Simulation summary

rev-vdW-DF2//r²SCAN+rVV10 run on bare Ir(111) slab, reaction Ru(EtCp)2 → Ru(EtCp)* + EtCp* (Ru(EtCp)2 = bis(ethylcyclopentadienyl)ruthenium) at a full inhibitor layer of (dimethylamino)trimethylsilane (bound by SiMe3(NMe2) → SiC5H14N* + ½ H2; 1.9 per nm²), 1.59 nm² of surface per supercell (remark: not checked against measurements; the inhibitors move aside, over an unknown barrier) finished: adsorbed-product state energy with respect to the isolated reactants = 1.81 eV
transition-state theory on r²SCAN+rVV10 run on O-precovered W(110) (θ = 0.5 ML, threefold hollows, 2×1 structure), reaction HfCl4 → HfCl3* + Cl* at a full inhibitor layer of (dimethylamino)trimethylsilane (bound by SiMe3(NMe2) → SiC3H9* + C2H6N*; 1.2 per nm²), less one molecule per cell,, 1.70 nm² supercell, gas pressure 10 Pa (remark: not checked against measurements; the product can fall back, so it assumes a further step that takes 1 s; with estimated vibrations) finished: log10 of the net rate per site in s⁻¹ at 150 °C, ignoring competing reactions = 0.1, log10 of the net rate per site in s⁻¹ at 250 °C, ignoring competing reactions = 0.1, log10 of the net rate per site in s⁻¹ at 350 °C, ignoring competing reactions = 0.1